Relaxed structures from a DFT study of the etch step (*O)SiF2(CH3) + HF(g) + NH3(g) → *OH + NH3(g) + SiF3(CH3)(g) (HF breaking the last Si-O back bond, with NH3 as the proton's relay) on α-cristobalite SiO2(101) with 4.9 single silanols per nm²

They can include metastable forms, forms that only their symmetry keeps from distorting, and reference structures, such as a clean host or a free molecule. Many lattices were held, and may come from another functional. Learned potentials proposed many of the starting structures, and made any amorphous part.

A slab (1 C, 3 F, 22 H, 1 N, 64 O and 33 Si atoms), relaxed in r2SCAN+rVV10 with the first 40 atoms held:
124
Lattice="12.8567 0 0 -2.0524 12.6918 0 0 0 27.5" pbc="T T F"
H 7.08 2.814 6
H 3.353 5.987 6
H -0.375 9.16 6
H 8.755 12.333 6
H 1.73 0.184 6.474
H 10.859 3.357 6.474
H 7.132 6.53 6.474
H 3.405 9.703 6.474
O 5.86 1.102 7.332
O 2.133 4.275 7.332
O 11.262 7.448 7.332
O 7.535 10.621 7.332
Si 6.589 2.542 7.355
Si 2.862 5.715 7.355
Si -0.866 8.888 7.355
Si 8.264 12.061 7.355
Si 2.254 0.295 7.843
O 9.267 0.518 7.773
Si 11.383 3.467 7.843
O 5.539 3.691 7.773
Si 7.656 6.64 7.843
O 1.812 6.864 7.773
Si 3.929 9.813 7.843
O 10.941 10.037 7.773
O 0 2.816 7.898
O 9.129 5.989 7.898
O 5.402 9.162 7.898
O 1.675 12.335 7.898
Si 5.232 0.017 8.345
O 2.383 1.84 8.29
Si 1.505 3.19 8.345
O 11.512 5.013 8.29
Si 10.634 6.363 8.345
O 7.785 8.186 8.29
Si 6.907 9.536 8.345
O 4.058 11.358 8.29
O 7.806 2.577 8.414
O 4.078 5.75 8.414
O 0.351 8.923 8.414
O 9.481 12.096 8.414
Si 9.107 1.723 8.845
Si 10.776 11.235 8.847
O 10.411 2.675 8.867
Si 5.376 4.89 8.852
O 6.68 5.845 8.866
Si 1.653 8.068 8.858
O 2.957 9.022 8.864
O -0.775 12.19 8.867
O 5.287 0.645 9.832
O 1.512 3.814 9.833
O 10.663 7.006 9.822
O 6.931 10.176 9.825
O 8.92 1.154 10.347
O 5.165 4.291 10.338
O 10.535 10.633 10.324
O 1.477 7.533 10.373
O 1.784 11.654 11.215
Si 4.626 0.374 11.275
Si 0.904 3.603 11.312
O 9.231 5.341 11.256
Si 10.025 6.755 11.279
O 5.569 8.478 11.285
Si 6.319 9.911 11.29
O 0.122 2.182 11.354
O 3.607 1.575 11.618
O 8.992 7.947 11.63
O 5.281 11.105 11.638
O -0.104 4.811 11.658
Si 11.086 10.824 11.832
Si 9.438 1.365 11.861
Si 5.696 4.467 11.859
Si 1.983 7.718 11.905
O 7.177 3.843 12.021
O -0.297 10.181 11.953
O 10.893 0.703 12.095
O 3.458 7.096 12.096
O 5.826 6.029 12.243
O -1.622 12.393 12.189
O 9.561 2.915 12.286
O 2.09 9.277 12.347
Si 1.205 10.628 12.332
O 5.784 0.365 12.415
Si 12.443 1.061 12.387
O 2.109 3.614 12.387
Si 8.696 4.28 12.36
O 11.196 6.774 12.386
Si 5.009 7.417 12.384
O 7.502 9.974 12.387
O 8.403 0.569 12.829
Si 3.391 2.705 12.763
O 4.687 3.673 12.844
Si -0.329 5.947 12.803
Si 8.799 9.072 12.78
O 10.075 10.074 12.845
Si 5.085 12.248 12.757
O 0.947 6.934 12.86
O 1.25 11.435 13.746
O 12.549 1.555 13.936
O 8.924 4.881 13.854
O 5.197 8.022 13.878
H 8.673 5.795 14.045
O 3.038 1.976 14.174
H 6.109 8.119 14.187
O 8.515 8.302 14.172
O 4.98 11.553 14.209
H 3.291 1.046 14.252
H 0.564 1.83 14.253
O -0.515 5.3 14.271
H 7.684 12.538 14.382
H 11.461 4.971 14.481
H 1.738 11.105 14.508
H 8.476 8.925 14.954
H 11.17 0.215 15.088
N 8.217 12.456 15.247
H 8.302 11.228 15.597
Si 4.623 11.45 15.773
F 8.307 10.135 15.925
F 3.049 11.706 15.905
H 9.768 0.294 15.954
H 4.577 9.046 16.074
H 6.162 9.731 16.498
F 5.317 12.686 16.497
C 5.08 9.882 16.565
H 4.797 9.896 17.62

A slab (1 C, 2 F, 18 H, 64 O and 33 Si atoms), relaxed in r2SCAN+rVV10 with the first 40 atoms held:
118
Lattice="12.8567 0 0 -2.0524 12.6918 0 0 0 27.5" pbc="T T F"
H 7.08 2.814 6
H 3.353 5.987 6
H -0.375 9.16 6
H 8.755 12.333 6
H 1.73 0.184 6.474
H 10.859 3.357 6.474
H 7.132 6.53 6.474
H 3.405 9.703 6.474
O 5.86 1.102 7.332
O 2.133 4.275 7.332
O 11.262 7.448 7.332
O 7.535 10.621 7.332
Si 6.589 2.542 7.355
Si 2.862 5.715 7.355
Si -0.866 8.888 7.355
Si 8.264 12.061 7.355
Si 2.254 0.295 7.843
O 9.267 0.518 7.773
Si 11.383 3.467 7.843
O 5.539 3.691 7.773
Si 7.656 6.64 7.843
O 1.812 6.864 7.773
Si 3.929 9.813 7.843
O 10.941 10.037 7.773
O 0 2.816 7.898
O 9.129 5.989 7.898
O 5.402 9.162 7.898
O 1.675 12.335 7.898
Si 5.232 0.017 8.345
O 2.383 1.84 8.29
Si 1.505 3.19 8.345
O 11.512 5.013 8.29
Si 10.634 6.363 8.345
O 7.785 8.186 8.29
Si 6.907 9.536 8.345
O 4.058 11.358 8.29
O 7.806 2.577 8.414
O 4.078 5.75 8.414
O 0.351 8.923 8.414
O 9.481 12.096 8.414
Si 9.107 1.721 8.85
Si 10.777 11.239 8.846
O 10.409 2.677 8.865
Si 5.374 4.891 8.85
O 6.68 5.843 8.868
Si 1.652 8.067 8.854
O 2.957 9.021 8.866
O -0.772 12.189 8.868
O 5.288 0.642 9.831
O 1.524 3.833 9.824
O 10.67 6.984 9.835
O 6.933 10.151 9.84
O 8.925 1.147 10.347
O 5.136 4.303 10.336
O 10.542 10.657 10.334
O 1.464 7.519 10.362
O 1.794 11.637 11.213
Si 4.629 0.361 11.273
O 0.127 2.145 11.26
Si 0.895 3.572 11.286
O 9.204 5.328 11.261
Si 10.028 6.721 11.288
O 5.535 8.45 11.276
Si 6.297 9.878 11.294
O 3.6 1.554 11.613
O 9.016 7.936 11.636
O -0.127 4.767 11.65
O 5.283 11.081 11.658
Si -1.754 10.853 11.838
Si 9.439 1.345 11.87
Si 5.671 4.454 11.855
Si 1.965 7.696 11.894
O 7.147 3.814 11.978
O -0.293 10.19 11.967
O 10.905 0.709 12.079
O 3.431 7.05 12.087
O -1.613 12.409 12.234
O 9.549 2.904 12.281
Si 8.66 4.248 12.346
O 5.811 6.013 12.271
O 2.089 9.252 12.333
Si 1.221 10.614 12.336
O 5.783 0.353 12.412
Si 12.447 1.089 12.371
O 2.083 3.578 12.38
O 11.18 6.715 12.419
Si 4.975 7.394 12.38
O 7.463 9.878 12.421
O 8.393 0.561 12.82
Si 3.374 2.681 12.758
O 4.661 3.661 12.84
Si -0.325 5.896 12.803
O 0.92 6.923 12.846
Si 8.823 9.079 12.761
O 10.086 10.08 12.84
Si 5.088 12.243 12.766
O 8.827 4.842 13.849
O 1.287 11.39 13.764
O -0.27 1.718 13.858
O 5.131 8.025 13.871
H 8.512 5.735 14.023
H 3.255 1.012 14.228
H 0.623 1.881 14.19
O 3.031 1.95 14.17
H 6.029 8.204 14.171
O 8.569 8.371 14.216
O 4.939 11.55 14.214
O -0.438 5.255 14.28
H 11.762 4.564 14.415
H 1.82 11.031 14.486
H 9.293 8.39 14.847
F 3.05 10.911 15.846
Si 4.602 11.304 15.757
H 5.259 9.015 16.217
H 6.66 10.103 16.277
C 5.605 9.999 16.543
F 4.716 12.672 16.541
H 5.52 10.048 17.631

A slab (1 C, 3 F, 22 H, 1 N, 64 O and 33 Si atoms), relaxed in r2SCAN+rVV10 with the first 40 atoms held:
124
Lattice="12.8567 0 0 -2.0524 12.6918 0 0 0 27.5" pbc="T T F"
H 7.08 2.814 6
H 3.353 5.987 6
H -0.375 9.16 6
H 8.755 12.333 6
H 1.73 0.184 6.474
H 10.859 3.357 6.474
H 7.132 6.53 6.474
H 3.405 9.703 6.474
O 5.86 1.102 7.332
O 2.133 4.275 7.332
O 11.262 7.448 7.332
O 7.535 10.621 7.332
Si 6.589 2.542 7.355
Si 2.862 5.715 7.355
Si -0.866 8.888 7.355
Si 8.264 12.061 7.355
Si 2.254 0.295 7.843
O 9.267 0.518 7.773
Si 11.383 3.467 7.843
O 5.539 3.691 7.773
Si 7.656 6.64 7.843
O 1.812 6.864 7.773
Si 3.929 9.813 7.843
O 10.941 10.037 7.773
O 0 2.816 7.898
O 9.129 5.989 7.898
O 5.402 9.162 7.898
O 1.675 12.335 7.898
Si 5.232 0.017 8.345
O 2.383 1.84 8.29
Si 1.505 3.19 8.345
O 11.512 5.013 8.29
Si 10.634 6.363 8.345
O 7.785 8.186 8.29
Si 6.907 9.536 8.345
O 4.058 11.358 8.29
O 7.806 2.577 8.414
O 4.078 5.75 8.414
O 0.351 8.923 8.414
O 9.481 12.096 8.414
Si 9.103 1.721 8.833
O 10.409 2.67 8.871
Si 5.377 4.891 8.853
O 6.681 5.845 8.865
Si 1.653 8.068 8.856
O 2.956 9.024 8.864
Si 10.777 11.238 8.852
O -0.773 12.191 8.867
O 5.285 0.653 9.825
O 1.503 3.814 9.836
O 10.694 6.982 9.833
O 6.937 10.171 9.831
O 8.879 1.099 10.308
O 5.173 4.304 10.345
O 10.547 10.679 10.349
O 1.482 7.52 10.363
Si 4.647 0.405 11.28
O 0.127 2.163 11.346
Si 0.901 3.589 11.317
O 9.23 5.346 11.267
Si 10.058 6.737 11.293
O 5.563 8.488 11.292
Si 6.332 9.907 11.3
O 1.8 11.691 11.27
O 3.64 1.611 11.629
O 9.049 7.961 11.608
O -0.115 4.781 11.696
O 5.315 11.115 11.667
Si 9.46 1.333 11.786
Si 5.719 4.487 11.861
Si 1.986 7.72 11.893
Si -1.753 10.843 11.861
O 10.906 0.655 11.987
O 7.193 3.847 12.01
O -0.28 10.201 11.965
O 3.46 7.089 12.091
O 9.599 2.888 12.164
Si 8.724 4.246 12.344
O 5.84 6.048 12.253
O 2.105 9.28 12.313
O -1.611 12.399 12.291
O 5.831 0.414 12.39
Si 12.427 1.063 12.394
O 2.111 3.611 12.389
O 11.202 6.736 12.43
Si 5.005 7.425 12.392
O 7.512 9.945 12.406
Si 1.228 10.632 12.363
O 8.441 0.594 12.83
Si 3.415 2.739 12.771
Si -0.303 5.926 12.845
O 0.945 6.952 12.846
Si 8.823 9.064 12.768
Si 5.105 12.277 12.759
O 4.712 3.699 12.854
O 10.091 10.069 12.861
O 8.92 4.804 13.848
O 12.529 1.579 13.927
O 5.165 8.05 13.883
O 1.35 11.266 13.853
H 1.159 12.205 13.973
O 3.16 1.975 14.189
H 11.981 2.347 14.219
H 6.062 8.163 14.227
O 8.488 8.345 14.185
O 4.958 11.676 14.24
O -0.388 5.324 14.328
H 9.596 4.307 14.366
H 8.91 7.496 14.366
H 9.267 0.79 14.516
H 2.282 2.106 14.565
H 11.833 4.623 14.572
F 10.816 3.303 14.929
N 9.832 1.026 15.346
H 10.196 2.058 15.25
H 10.648 0.415 15.362
H 3.477 9.226 15.604
F 6.411 10.061 15.652
Si 5.116 10.98 15.674
H 9.264 0.867 16.177
C 3.639 10.094 16.248
H 2.756 10.732 16.179
F 5.539 12.166 16.672
H 3.754 9.748 17.277

A slab (1 C, 2 F, 18 H, 64 O and 33 Si atoms), relaxed in r2SCAN+rVV10 with the first 40 atoms held:
118
Lattice="12.8567 0 0 -2.0524 12.6918 0 0 0 27.5" pbc="T T F"
H 7.08 2.814 6
H 3.353 5.987 6
H -0.375 9.16 6
H 8.755 12.333 6
H 1.73 0.184 6.474
H 10.859 3.357 6.474
H 7.132 6.53 6.474
H 3.405 9.703 6.474
O 5.86 1.102 7.332
O 2.133 4.275 7.332
O 11.262 7.448 7.332
O 7.535 10.621 7.332
Si 6.589 2.542 7.355
Si 2.862 5.715 7.355
Si -0.866 8.888 7.355
Si 8.264 12.061 7.355
Si 2.254 0.295 7.843
O 9.267 0.518 7.773
Si 11.383 3.467 7.843
O 5.539 3.691 7.773
Si 7.656 6.64 7.843
O 1.812 6.864 7.773
Si 3.929 9.813 7.843
O 10.941 10.037 7.773
O 0 2.816 7.898
O 9.129 5.989 7.898
O 5.402 9.162 7.898
O 1.675 12.335 7.898
Si 5.232 0.017 8.345
O 2.383 1.84 8.29
Si 1.505 3.19 8.345
O 11.512 5.013 8.29
Si 10.634 6.363 8.345
O 7.785 8.186 8.29
Si 6.907 9.536 8.345
O 4.058 11.358 8.29
O 7.806 2.577 8.414
O 4.078 5.75 8.414
O 0.351 8.923 8.414
O 9.481 12.096 8.414
Si 5.373 4.89 8.85
Si 9.106 1.722 8.85
O 10.41 2.676 8.866
O 6.682 5.841 8.868
Si 1.651 8.067 8.854
O 2.956 9.019 8.866
Si 10.777 11.239 8.853
O -0.772 12.189 8.866
O 5.279 0.641 9.829
O 1.543 3.829 9.823
O 10.69 6.976 9.836
O 6.925 10.154 9.839
O 5.139 4.298 10.334
O 8.913 1.168 10.355
O 1.45 7.511 10.357
O 10.541 10.687 10.352
O 0.14 2.12 11.242
Si 4.643 0.374 11.283
Si 0.911 3.545 11.272
O 9.25 5.313 11.272
Si 10.047 6.724 11.289
O 5.561 8.462 11.308
Si 6.319 9.893 11.311
O 1.803 11.652 11.267
O 3.613 1.572 11.619
O -0.13 4.725 11.633
O 9.031 7.929 11.616
O 5.295 11.087 11.682
Si 9.433 1.345 11.877
Si 5.675 4.462 11.851
Si 1.97 7.689 11.883
Si 11.087 10.838 11.87
O 7.151 3.811 11.974
O 3.439 7.048 12.048
O -0.296 10.194 11.966
O 10.908 0.72 12.053
O 9.542 2.901 12.325
Si 8.659 4.256 12.338
O 5.811 6.016 12.261
O 2.067 9.236 12.335
O -1.634 12.391 12.317
O 5.81 0.389 12.4
Si 12.45 1.083 12.368
O 2.08 3.564 12.386
O 11.206 6.712 12.42
Si 4.977 7.399 12.389
O 7.501 9.912 12.414
Si 1.216 10.609 12.367
O 8.406 0.56 12.839
Si 3.39 2.693 12.768
O 4.68 3.664 12.848
Si -0.313 5.866 12.762
O 0.941 6.879 12.837
Si 8.814 9.04 12.781
Si 5.088 12.249 12.791
O 10.082 10.042 12.853
O -0.145 1.726 13.846
O 8.752 5.021 13.783
O 5.056 7.995 13.891
O 1.333 11.236 13.857
H 12.402 2.626 14.012
H 1.217 12.186 13.985
O 3.137 1.946 14.193
O -0.479 5.041 14.159
H 8.739 7.341 14.212
O 8.546 8.286 14.193
O 4.876 11.612 14.244
H 5.902 8.275 14.265
H 2.211 1.926 14.467
H 8.434 4.543 14.554
H -0.617 5.536 14.97
H 3.265 9.236 15.467
F 6.258 9.909 15.615
Si 5.01 10.898 15.675
C 3.503 10.016 16.194
H 2.653 10.699 16.245
F 5.418 12.009 16.73
H 3.643 9.551 17.173

A slab (1 C, 3 F, 22 H, 1 N, 64 O and 33 Si atoms), relaxed in r2SCAN+rVV10 with the first 40 atoms held:
124
Lattice="12.8567 0 0 -2.0524 12.6918 0 0 0 27.5" pbc="T T F"
H 7.08 2.814 6
H 3.353 5.987 6
H -0.375 9.16 6
H 8.755 12.333 6
H 1.73 0.184 6.474
H 10.859 3.357 6.474
H 7.132 6.53 6.474
H 3.405 9.703 6.474
O 5.86 1.102 7.332
O 2.133 4.275 7.332
O 11.262 7.448 7.332
O 7.535 10.621 7.332
Si 6.589 2.542 7.355
Si 2.862 5.715 7.355
Si -0.866 8.888 7.355
Si 8.264 12.061 7.355
Si 2.254 0.295 7.843
O 9.267 0.518 7.773
Si 11.383 3.467 7.843
O 5.539 3.691 7.773
Si 7.656 6.64 7.843
O 1.812 6.864 7.773
Si 3.929 9.813 7.843
O 10.941 10.037 7.773
O 0 2.816 7.898
O 9.129 5.989 7.898
O 5.402 9.162 7.898
O 1.675 12.335 7.898
Si 5.232 0.017 8.345
O 2.383 1.84 8.29
Si 1.505 3.19 8.345
O 11.512 5.013 8.29
Si 10.634 6.363 8.345
O 7.785 8.186 8.29
Si 6.907 9.536 8.345
O 4.058 11.358 8.29
O 7.806 2.577 8.414
O 4.078 5.75 8.414
O 0.351 8.923 8.414
O 9.481 12.096 8.414
Si 9.107 1.726 8.848
Si 5.372 4.89 8.849
Si 10.777 11.234 8.85
O 10.415 2.671 8.867
O 6.679 5.842 8.867
Si 1.653 8.067 8.854
O 2.954 9.026 8.864
O -0.776 12.19 8.869
O 5.274 0.641 9.833
O 1.506 3.819 9.832
O 10.703 6.999 9.824
O 6.935 10.166 9.83
O 5.121 4.285 10.323
O 10.545 10.632 10.331
O 8.922 1.191 10.366
O 1.481 7.513 10.359
O 9.241 5.3 11.166
Si 4.62 0.394 11.282
O 0.16 2.155 11.344
Si 0.902 3.603 11.311
Si 10.037 6.709 11.263
O 5.505 8.515 11.291
Si 6.309 9.918 11.293
O 1.761 11.683 11.26
O 3.61 1.6 11.626
O 8.999 7.911 11.58
O 5.325 11.157 11.633
O -0.124 4.783 11.679
Si 5.682 4.479 11.829
Si 9.426 1.417 11.882
O 7.157 3.839 11.93
Si 1.965 7.701 11.895
Si 11.069 10.798 11.852
O -0.304 10.183 12.002
O 10.882 0.764 12.129
O 3.437 7.078 12.118
O 5.82 6.047 12.184
O -1.671 12.364 12.235
Si 8.648 4.329 12.327
O 2.088 9.266 12.313
Si 1.211 10.618 12.349
O 5.791 0.396 12.406
Si 12.447 1.065 12.387
O 9.532 2.957 12.358
O 2.108 3.633 12.387
O 11.159 6.708 12.423
Si 4.989 7.418 12.379
O 7.49 9.924 12.398
Si 8.783 9.01 12.746
Si 3.394 2.736 12.765
O 4.692 3.699 12.847
Si -0.34 5.911 12.844
O 0.909 6.945 12.836
O 10.062 10.006 12.843
Si 5.094 12.288 12.756
O 8.389 0.636 12.865
O 8.679 5.13 13.724
O 1.343 11.382 13.787
O 12.586 1.604 13.926
O 5.213 7.994 13.881
O 8.439 8.259 14.149
H 0.601 1.906 14.219
O 3.032 2.017 14.181
H 8.661 7.314 14.185
H 6.136 8.061 14.164
O 4.946 11.574 14.193
H 3.357 1.117 14.308
O -0.418 5.288 14.311
H 9.298 4.805 14.452
H 1.571 10.873 14.57
H 11.621 4.911 14.711
H 9.353 1.505 14.782
H 11.014 1.543 14.968
N 10.115 1.832 15.376
H 10.15 2.968 15.421
F 10.293 4.279 15.411
Si 4.937 11.511 15.792
H 6.678 9.838 16.128
H 5.065 9.122 16.173
F 7.778 0.103 16.328
H 9.991 1.422 16.296
F 3.434 11.698 16.273
C 5.655 9.987 16.484
H 5.671 10.025 17.576

A slab (1 C, 2 F, 18 H, 64 O and 33 Si atoms), relaxed in r2SCAN+rVV10 with the first 40 atoms held:
118
Lattice="12.8567 0 0 -2.0524 12.6918 0 0 0 27.5" pbc="T T F"
H 7.08 2.814 6
H 3.353 5.987 6
H -0.375 9.16 6
H 8.755 12.333 6
H 1.73 0.184 6.474
H 10.859 3.357 6.474
H 7.132 6.53 6.474
H 3.405 9.703 6.474
O 5.86 1.102 7.332
O 2.133 4.275 7.332
O 11.262 7.448 7.332
O 7.535 10.621 7.332
Si 6.589 2.542 7.355
Si 2.862 5.715 7.355
Si -0.866 8.888 7.355
Si 8.264 12.061 7.355
Si 2.254 0.295 7.843
O 9.267 0.518 7.773
Si 11.383 3.467 7.843
O 5.539 3.691 7.773
Si 7.656 6.64 7.843
O 1.812 6.864 7.773
Si 3.929 9.813 7.843
O 10.941 10.037 7.773
O 0 2.816 7.898
O 9.129 5.989 7.898
O 5.402 9.162 7.898
O 1.675 12.335 7.898
Si 5.232 0.017 8.345
O 2.383 1.84 8.29
Si 1.505 3.19 8.345
O 11.512 5.013 8.29
Si 10.634 6.363 8.345
O 7.785 8.186 8.29
Si 6.907 9.536 8.345
O 4.058 11.358 8.29
O 7.806 2.577 8.414
O 4.078 5.75 8.414
O 0.351 8.923 8.414
O 9.481 12.096 8.414
Si 9.107 1.722 8.85
Si 5.372 4.889 8.849
O 10.409 2.677 8.866
O 6.68 5.841 8.868
Si 1.653 8.068 8.857
O 2.956 9.023 8.865
Si 10.777 11.238 8.852
O -0.772 12.188 8.867
O 5.28 0.639 9.832
O 1.537 3.836 9.821
O 10.671 6.977 9.838
O 6.925 10.165 9.831
O 5.126 4.286 10.326
O 10.54 10.672 10.346
O 8.924 1.164 10.355
O 1.478 7.524 10.368
O 0.125 2.136 11.225
O 1.769 11.65 11.225
Si 4.614 0.369 11.272
Si 0.889 3.567 11.268
O 9.191 5.347 11.274
Si 10.029 6.736 11.295
O 5.53 8.48 11.285
Si 6.29 9.909 11.29
O 3.59 1.571 11.602
O -0.141 4.756 11.624
O 9.025 7.957 11.627
O 5.27 11.113 11.636
Si 5.649 4.462 11.846
Si 9.42 1.369 11.882
Si 1.957 7.705 11.908
Si 11.07 10.855 11.865
O 7.123 3.812 11.985
O -0.317 10.209 12.001
O 10.891 0.753 12.108
O 3.432 7.09 12.131
O 5.795 6.023 12.225
O 9.518 2.927 12.308
Si 8.628 4.276 12.342
O 2.058 9.263 12.349
O -1.647 12.414 12.27
O 5.765 0.372 12.413
Si 12.441 1.11 12.364
O 2.059 3.577 12.384
O 11.182 6.715 12.425
Si 4.988 7.415 12.389
O 7.469 9.948 12.396
Si 1.199 10.63 12.353
O 8.371 0.585 12.827
Si 3.359 2.69 12.752
O 4.64 3.678 12.84
Si -0.333 5.874 12.789
O 0.907 6.911 12.837
Si 8.782 9.081 12.765
Si 5.071 12.258 12.759
O 10.053 10.078 12.856
O -0.225 1.809 13.826
O 8.735 5.019 13.791
O 1.296 11.418 13.774
O 5.215 8.014 13.882
H 6.138 8.135 14.147
H 3.27 1.018 14.225
H 0.679 1.819 14.173
O 3.014 1.949 14.161
H -0.56 4.206 14.25
O -0.482 5.168 14.236
O 8.427 8.368 14.188
O 4.922 11.552 14.199
H 8.818 7.499 14.342
H 1.793 11.037 14.51
H 8.642 4.479 14.581
Si 4.625 11.328 15.755
F 3.068 10.969 15.887
H 5.269 9.042 16.217
H 6.68 10.113 16.242
F 6.836 0.022 16.507
C 5.63 10.024 16.534
H 5.567 10.082 17.623
